KF [Fm-3m], (001) surface, 21.2 Å film
functional: SCAN
valence band maximum below the vacuum level: 6.40 eV
experiment: KF (Fm-3m): ionisation energy 10.44 eV (photoelectric threshold)

CuInTe2 [I-42d], (110) surface, 8.7 Å film
functional: DFT (LDA)
surface energy: 0.46 J m-2